DFT results

InGaZnO4 in a low-density amorphous state at 5.24 g/cm³, O atom (bonded to 1 In and 3 Zn at 2.05 to 2.09 Å), undefected host, quenched structure no. 4 by HSE06 on r²SCAN geometries (remark: such values missed their lab check; a learned potential made the glass; the sign means little, as η is near 1) => quadrupole coupling C_Q of ¹⁷O -3.05 MHz